Compound & System & Method & Remark & Result \\
\hline
hydroxylated monoclinic HfO2(001), with 7.6 bridging OH per nm², after adsorbing 1.9 HCl per nm² & reaction HCl(g) → HCl(surface, split or whole), 1.05 nm² cell & r²SCAN+rVV10 & not checked against measurements & avg. reaction energy, zero to current coverage -1.74 eV; average ΔE of reaction over the coverage range from 0.9 per nm² to the present coverage -1.80 eV \\
rearranged OH-bearing amorphous SiO$_2$ slab with 1.4 Cl atoms per nm² in place of OH & reaction OH(surface) + HCl(g) → Cl(surface) + H2O(g), 1.45 nm² surface cell & HSE06//r²SCAN+rVV10 & not checked against measurements; one patch of a glass that a learned potential made & avg. reaction energy, zero to current coverage 0.18 eV; average ΔE of reaction over the coverage range from 0.7 per nm² to the present coverage 0.17 eV \\
initially bare Si0.5Ge0.5(100), with buckled dimers (p(2×2)), after adsorbing 1.6 HCl per nm² & reaction HCl(g) → HCl(surface, split or whole), 1.23 nm² surface cell & RPBE//r²SCAN+rVV10 & r2SCAN+rVV10 missed its lab check on metals; one random arrangement of the alloy & avg. reaction energy, zero to current coverage -1.81 eV; average ΔE of reaction over the coverage range from 0.8 per nm² to the present coverage -1.86 eV \\
initially bare Rh(111), after adsorbing 4.0 H per nm² & reaction 1/2 H2(g) → H(surface), 0.75 nm² cell & RPBE//r²SCAN+rVV10 & r2SCAN+rVV10 missed its lab check; r2SCAN+rVV10's magnetism here may be an artefact & avg. reaction energy, zero to current coverage -0.37 eV; average ΔE of reaction over the coverage range from 1.3 per nm² to the present coverage -0.37 eV \\
(2×1) Si(100) with H on every dimer atom, one each, after 1.7 nm⁻² of the H is displaced by Br & reaction H(surface) + 1/2 Br2(g) → Br(surface) + 1/2 H2(g), 1.18 nm² surface cell & r²SCAN+rVV10 & this method missed its lab check on metals & avg. reaction energy, zero to current coverage -1.44 eV \\
Cu(110) slab, initially bare, with H surface coverage of 22.3 atoms per square nanometre & reaction H(g) → H(surface), 0.72 nm² surface cell & RPBE//r²SCAN+rVV10 & r2SCAN+rVV10 missed its lab check & avg. reaction energy, zero to current coverage -2.14 eV \\
W(110) slab, initially bare, with F surface coverage of 10.6 atoms per square nanometre & reaction 1/2 F2(g) → F(surface), 0.85 nm² surface cell & rev-vdW-DF2//r²SCAN+rVV10 & r2SCAN+rVV10 missed its lab check & avg. reaction energy, zero to current coverage -3.93 eV; average ΔE of reaction over the coverage range from 7.1 per nm² to the present coverage -3.86 eV \\
initially bare Al(111), after adsorbing 1.2 S per nm² & reaction H2S(g) → S(surface) + H2(g), 0.83 nm² cell & RPBE//r²SCAN+rVV10 & r2SCAN+rVV10 missed its lab check & avg. reaction energy, zero to current coverage -1.44 eV \\
initially bare TiN(100), after adsorbing 5.6 Br per nm² & reaction 1/2 Br2(g) → Br(surface), 0.71 nm² cell & r²SCAN+rVV10 & not checked against measurements & avg. reaction energy, zero to current coverage -2.28 eV; average ΔE of reaction over the coverage range from 2.8 per nm² to the present coverage -2.15 eV \\
initially bare anatase TiO2(101), after replacing 5.2 O per nm² by 2 Cl each & reaction O(surface) + 2 HCl(g) → 2 Cl(surface) + H2O(g), 1.16 nm² cell & HSE06//r²SCAN+rVV10 & not checked against measurements & avg. reaction energy, zero to current coverage -0.35 eV; average ΔE of reaction over the coverage range from 3.4 per nm² to the present coverage 0.10 eV \\
Au(100) slab, initially bare, with Br surface coverage of 5.9 atoms per square nanometre & reaction HBr(g) → Br(surface) + 1/2 H2(g), 1.34 nm² surface cell & RPBE//r²SCAN+rVV10 & r2SCAN+rVV10 missed its lab check & avg. reaction energy, zero to current coverage -0.20 eV \\
SnO$_2$(110) (rutile, fluorinated, 4.7 terminal + 4.7 bridging F per nm²) after 1:2 replacement of O by F at 1.6 O sites per nm² & reaction O(surface) + F2(g) → 2 F(surface) + 1/2 O2(g), 1.29 nm² surface cell & RPBE//r²SCAN+rVV10 & not checked against measurements; a rebuilt layer, which a real surface needn't reach; sensitive to the slab's thickness & avg. reaction energy, zero to current coverage -2.92 eV \\
β-Ga$_2$O$_3$(010) prehydroxylated to 5.8 terminal and 5.8 bridging OH per nm² and then modified by exchanging 2.9 OH per nm² for Cl & reaction OH(surface) + HCl(g) → Cl(surface) + H2O(g), 1.37 nm² surface cell & rev-vdW-DF2//r²SCAN+rVV10 & not checked against measurements & avg. reaction energy, zero to current coverage -0.54 eV; average ΔE of reaction over the coverage range from 0.7 per nm² to the present coverage -0.54 eV \\
hydroxylated α-Al2O3(0001), with 15.3 bridging OH per nm², after replacing 0.7 OH per nm² by Br & reaction OH(surface) + HBr(g) → Br(surface) + H2O(g), 1.37 nm² cell & HSE06//r²SCAN+rVV10 & not checked against measurements & avg. reaction energy, zero to current coverage 0.29 eV \\
AlN(10-10), with one OH on each top Al and one H on each top N, after adsorbing 6.5 HF per nm² & reaction HF(g) → HF(surface, split or whole), 0.93 nm² surface cell & rev-vdW-DF2//r²SCAN+rVV10 & not checked against measurements; a rebuilt layer, which a real surface needn't reach; the starting surface has a lower form & avg. reaction energy, zero to current coverage -2.02 eV; average ΔE of reaction over the coverage range from 4.3 per nm² to the present coverage -1.67 eV \\
initially bare wurtzite ZnO(10-10), after adsorbing 8.9 HF per nm² & reaction HF(g) → HF(surface, split or whole), 1.34 nm² cell & r²SCAN+rVV10 & not checked against measurements; a rebuilt layer, which a real surface needn't reach & avg. reaction energy, zero to current coverage -1.44 eV; average ΔE of reaction over the coverage range from 6.0 per nm² to the present coverage -1.15 eV \\
hydroxylated h-La$_2$O$_3$(0001) (rearranged, surface OH) after OH → Br substitution at 5.0 nm⁻² & reaction OH(surface) + 1/2 Br2(g) → Br(surface) + 1/2 O2(g) + 1/2 H2(g), 1.20 nm² surface cell & rev-vdW-DF2//r²SCAN+rVV10 & not checked against measurements; a rebuilt layer, which a real surface needn't reach & avg. reaction energy, zero to current coverage 1.16 eV \\
monolayer MoS$_2$ + 2.9 F/nm² adsorbed & reaction 1/2 F2(g) → F(surface), 1.40 nm² surface cell & rev-vdW-DF2//r²SCAN+rVV10 & not checked against measurements; a rebuilt layer, which a real surface needn't reach; its electronic state is in doubt & avg. reaction energy, zero to current coverage -1.27 eV; average ΔE of reaction over the coverage range from 1.4 per nm² to the present coverage -1.67 eV \\
initially bare β-Si3N4(10-10), after adsorbing 1.5 Cl per nm² & reaction Cl(g) → Cl(surface), 1.32 nm² cell & r²SCAN+rVV10 & not checked against measurements; a rebuilt layer, which a real surface needn't reach & avg. reaction energy, zero to current coverage -4.68 eV \\
Br-covered Ge(100) at 12.5 Br atoms/nm², starting from the clean p(2×2) buckled-dimer surface & reaction HBr(g) → Br(surface) + 1/2 H2(g), 1.28 nm² surface cell & HSE06//r²SCAN+rVV10 & r2SCAN+rVV10 missed its lab check on metals; a rebuilt layer, which a real surface needn't reach & avg. reaction energy, zero to current coverage -0.69 eV \\
Mo(110) precovered with 0.5 ML O in threefold hollow sites (2×1), with 10.7 F/nm² then adsorbed & reaction F(g) → F(surface), 1.12 nm² surface cell & RPBE//r²SCAN+rVV10 & r2SCAN+rVV10 missed its lab check; a rebuilt layer, which a real surface needn't reach & avg. reaction energy, zero to current coverage -4.00 eV \\
initially bare diamond(100), with symmetric dimers (2×1), after adsorbing 23.7 F per nm² & reaction 1/2 F2(g) → F(surface), 1.01 nm² cell & RPBE//r²SCAN+rVV10 & r2SCAN+rVV10 missed its lab check on metals; a rebuilt layer, which a real surface needn't reach; r2SCAN+rVV10's magnetism here may be an artefact & avg. reaction energy, zero to current coverage -2.69 eV; average ΔE of reaction over the coverage range from 19.8 per nm² to the present coverage -3.15 eV \\
surface obtained by adsorbing 0.9 HBr per nm² on bare a-InGaZnO$_4$ & reaction HBr(g) → HBr(surface, split or whole), 1.16 nm² surface cell & RPBE//r²SCAN+rVV10 & not checked against measurements; one patch of a glass that a learned potential made & avg. reaction energy, zero to current coverage -2.00 eV \\